With ωB97X-D3(BJ), we obtain for the product complex of the gas-phase ligand exchange Co(acac)2 + SiH2I2 → Co(acac)I + SiH2IOC(CH3)(CHC(CH3)(O)) (quartet; acac: acetylacetonate) a r(Co–O) of the scissile bond of 3.35 Å, a Mayer bond index of the Co-O bond that the reaction cleaves of 0.00, a r(Si–I) of the scissile bond of 3.78 Å, a Mayer bond index of the Si-I bond that the reaction cleaves of 0.06, a Co–I distance (bond formed in the reaction) of 2.56 Å and a Mayer bond order of the Co–I bond formed in the reaction of 0.78.

Calculations on the gas-phase oxygen atom transfer reaction CoCl2 + N2O → CoOCl2 + N2 with ωB97X-D3(BJ) yield a Co-O distance (new bond, first product) of 1.56 Å, a Mayer bond order (MBO) of the newly formed Co–O bond in the first product of 1.85 and a Hirshfeld atomic charge of cobalt in product 1 of 0.41 e.

With ωB97X-D3(BJ), we obtain for the gas-phase protolysis Co(acac)2 + HN(CH3)2 → Co(N(CH3)2)(acac) + Hacac (Hacac: acetylacetone (enol), acac: acetylacetonate) a R_Co–O (reacting bond in reactant 1) of 1.95 Å, a Mayer bond order (MBO) of the reactive Co–O bond in the first reactant of 0.97, a q(Co) (Hirshfeld, reactant 1) of 0.43 e, an internuclear distance of the reacting H–N bond in the second reactant of 1.01 Å and a H-N Mayer BO (reacting bond, reactant 2) of 0.98.